{"formula": "Zr3La4O12", "sg": "No. 1", "case": "La vacancy, Wyckoff position 1a at (0.1, 0.27, 0.57), chemical potentials most favourable to the defect", "xc": "r²SCAN with HSE06 band edges", "remark": "further charges may be stable", "midgap formation energy [eV]": 0.79}